DFT results

DFT (PBEsol) run on GeSi2 (I41/amd), at 1 GPa finished: lowest ω_opt(Γ) (< 0 if imaginary) = 93.51 cm^-1, κl,avg (300 K) = 58.15 W/m-K, lattice thermal conductivity perpendicular to the c axis at 300 K = 64.57 W/m-K, average κL at 300 K (isotopically pure) = 66.21 W/m-K
DFT (PBEsol) run on chalcopyrite ZnGeAs2 (I-42d), +3.6% biaxial strain in the (001) plane, other dimensions held finished: lowest ω_opt(Γ) (< 0 if imaginary) = 71.30 cm^-1
DFT (PBEsol) run on Cd2MgTe3 (Cmc21) finished: lowest ω_opt(Γ) (< 0 if imaginary) = 28.95 cm^-1
SevenNet-l3i5 (machine-learned potential) run on SrPd2Al3 (P6/mmm) finished: lowest ω_opt(Γ) (< 0 if imaginary) = 80.73 cm^-1